First-principles data

La atom dissolved interstitially in amorphous InGaZnO<sub>4</sub>, q = +3, mean over supercells by DD-PBE0 on r2SCAN geometries (remark: not checked against measurements; a learned potential made the glass; a lower path may be missing) → effective migration barrier over 10 Å, measured from the lowest site 3.81 eV
free-standing HfO<sub>2</sub> slab (parent phase: tetragonal P42/nmc, orientation: (100), cation layers: 8), O exchanged for NH on both surfaces at 3 per 37 Å² each, indexed to lattice parameters 3.6, 3.6 and 5.2 Å by HSE06 on r2SCAN+rVV10 geometries (remark: not checked against measurements; it may have no barrier to the lower form; rough, as the bare film leaves this phase; only metastable) → ΔE per O → NH substitution vs. the bare slab (NH<sub>3</sub> in, H<sub>2</sub>O out, negative if favorable) 1.105 eV
alpha-quartz silica, Pb at the Si position (Pb<sub>Si</sub>), N↑ − N↓ equivalent to 1 μB at q = -1 and 0 μB at q = -2 by r2SCAN (remark: such energies were too low in their lab check) → vertical emission energy for radiative capture of an electron by the defect in charge state -1 0.85 eV, vertical optical ionization energy, electron to the conduction band, initial charge state -2 4.20 eV, photon energy of vertical emission on hole capture at charge -2, if radiative 2.40 eV, vertical photoionization energy for hole emission from charge state -1 5.76 eV
yttrium aluminum garnet (YAG), C at the Y position (C<sub>Y</sub>) by HSE06 (remark: this method missed its lab check on levels) → free-to-bound emission linewidth at 300 K (hole capture in charge state 0) 1.17 eV
zero-bias (short-circuit) wurtzite AlN(0001) capacitor with two NiO<sub>2</sub>-terminated LaNiO<sub>3</sub>(001) contacts, 8 cation planes thick, cubic perovskite LaNiO3 strained to fit the film, single domain, at the interface that the polarization points toward by r2SCAN+rVV10 (remark: not checked against measurements; an electrode reconstructed; an interface reacted) → interlayer spacing between the last cation layer of the film and the first electrode layer 1.94 angstrom, buckling of the first electrode layer 0.75 angstrom, Bader charge summed over the near half of the electrode, per interface area -7.37 e/nm², average net Bader charge of the outermost N in the film -2.37 e, maximum height of the film's N atoms above its outermost cation plane -0.52 angstrom
the gas-phase abstraction Ni(tmeda)Cl2 + CH3 → Ni(CH3N(CH3)CH2CHN(CH3)CH3)Cl2 + CH4, tmeda: tetramethylethylenediamine by ωB97X-D3(BJ) (remark: spin-contaminated) → activation entropy at 298 K and 1 bar relative to the separated reactants on the doublet surface -139.2 J/(mol K), ΔE<sub>ZPE</sub> (doublet TS minus separated reactants) -3.5 kJ/mol
Lu-Zn-Sn compound LuZnSn<sub>2</sub> in P4/nmm, no. 129, r²SCAN geometry by r2SCAN + Boltzmann transport with a constant mean free path (remark: not checked against measurements) → transverse orbital magnetoresistance ratio averaged over three axes for field times mean free path of 100 T nm 3.2 %, transverse orbital magnetoresistance ratio averaged over three axes for field times mean free path of 1000 T nm 70 %, orbital magnetoresistance with field parallel to current (average of three axes, B times mean free path = 100 T nm) 2.0 %, orbital magnetoresistance with field parallel to current (average of three axes, B times mean free path = 1000 T nm) 38 %
cobalt disilicide (CoSi<sub>2</sub>) in Fm-3m, no. 225, randomly distributed substitutional B on Si sites, Si-site fraction 18%, overall site fraction 12.1/100 by PBEsol (remark: many defects may have changed form on relaxing) → d<sub>min</sub>(B–B) 1.87 angstrom, closest B···Co contact 1.89 angstrom, closest B···Si contact 2.08 angstrom, d<sub>min</sub>(Co–Co) 2.49 angstrom, closest Co···Si contact 2.13 angstrom, d<sub>min</sub>(Si–Si) 2.33 angstrom